Computed values

Crystal; Space group; Case; Theory; Plasma energy of the free electrons [eV]
Y₃Th; P6₃/mmc; -; r2SCAN, from the optical spectrum; 2.81
ScCoSn; Pnma; -; r2SCAN, from the optical spectrum; 1.46
HfTaPt₆; P6₃/mmc; wavelength: 555, thickness: 200; PBEsol, from the optical spectrum; 2.39
V4W3Al; Pmmm; -; r2SCAN, from the optical spectrum; 3.65
Sr2CuGa; R3m; -; r2SCAN, from the optical spectrum; 3.30
ZrTa₂C₃; P3̄m1; -; r2SCAN, from the optical spectrum; 6.31
Zr₆N₅; C2/m; -; r2SCAN, from the optical spectrum; 3.89
Heusler ScPd2In; Fm-3m; wavelength: 800, thickness: 10; PBEsol, from the optical spectrum; 5.76
Mn₃Pt; P6₃/mmc; -; r2SCAN, from the optical spectrum; 3.63
Sc4GaTe3; P2/c; -; r2SCAN+rVV10, from the optical spectrum; 2.87
ordered PdIn₀.₅Al₀.₅; Fm3̄m; -; r2SCAN, from the optical spectrum; 8.24
CrIrO4; Cmmm; wavelength: 633, thickness: 10; r2SCAN, from the optical spectrum; 2.41